Simulation summary

formula; symmetry; system; functional; density of states within about 0.4 eV of the Fermi level [states/eV per atom]
TaPt2S3Se3; P3m1; neutral S vacancy (site 2 of 3), 36-atom cell; r2SCAN+rVV10; 0.323
La3Ga3Al8; Immm; -; HSE06 hybrid DFT; 0.276